Simulation summary

* amorphous In-Ga oxide (In:Ga = 1:5), Ga atom (bonded to 5 O at 1.85 to 1.99 Å), defect-free, quenched sample 8: LAK on r2SCAN geometries (remark: such values missed their lab check; a learned potential made the glass; the sign means little, as η is near 1) ⁷¹Ga C_Q -18.1 MHz
* rutile TiO2 (P42/mnm), Ru on Ti's site, charge 0, spin 1, about D2h symmetry, nucleus: Ti with 6 O at 1.91 to 1.99 Å, 2.93 Å from the atom with the most spin, mean of 2 alike: r2SCAN on HSE06 geometries integrated spin magnetization in the atom's Voronoi volume -0.005 electrons
* hydrogenated amorphous silicon, with 10% H (modelled as H12Si108), reaction Si-Si + CH3OH → Si-OCH3 + H-Si of one molecule with one Si-Si bond, at the bond with the lowest transition state found: r2SCAN on r2SCAN+rVV10 geometries (remark: barely checked against measurements; a learned potential made the glass; probably about 0.2 eV too low, to judge by coupled cluster on molecules; includes the molecule's move from another atom, where it may react more easily) ETS − E(lowest state of the molecule beside the bond) 0.98 eV
* gaseous Zr(allyl)Cl3, name: (allyl)trichlorozirconium: G0W0@ωB97X-D3(BJ)//ωB97X-D3(BJ) (remark: not checked against measurements) binding energy of occupied level 13, counted from the highest, with levels of like energy grouped 24.1 eV, binding energy of occupied level 14, counted from the highest, with levels of like energy grouped 24.4 eV, binding energy of occupied level 15, counted from the highest, with levels of like energy grouped 26.3 eV, binding energy of occupied level 16, counted from the highest, with levels of like energy grouped 38.1 eV
* *CCF3 → *CCF2 + *F over Ir(100): RPBE//rev-vdW-DF2 (remark: not checked against measurements) energy change of the surface reaction, each species adsorbed on its own 0.43 eV
* nickel monosilicide (Pnma, #62), Ge–C complex, with Ge substituting for Si and C sitting off-center in the Ni vacancy,, MnP-type structure, 96-site supercell: DFT (r2SCAN) Ge–C interatomic distance (most energetically favourable geometry identified) 3.04 Å
* N_O near the SiO2/Al0.25Ga0.75N polar-face interfaces, amorphous SiO2 on Al0.25Ga0.75N(000-1) (N face), interface no. 2, 1.2 Å from the interface into the SiO2, site with 2 Si nearest neighbours: HISS (remark: one site in one model; includes a wider rearrangement of the stack; not converged with the cell's size; the same calculation in HSE06 missed its lab check) +2/+1 trap level above the Al0.25Ga0.75N valence band edge 0.87 eV, +1/-1 trap level above the Al0.25Ga0.75N valence band edge 2.71 eV
* monoclinic hafnium oxide (P2_1/c, #14), Te on the O site, charge -1, spin 1/2, on the O site with 3 Hf at a mean 2.08 Å, about C1 symmetry, nucleus: Hf with 7 O at 2.05 to 2.28 Å, 5.45 Å from the atom with the most spin: r2SCAN on HSE06 geometries (remark: hardly checked against measurements for such a metal; the orbital term is left out, and may be large; the isotropic part lacks core polarization) A_iso(¹⁷⁷Hf) 8.49 MHz, ¹⁷⁷Hf dipolar HFC A_dip (A∥ = A_iso + 2A_dip) -0.25 MHz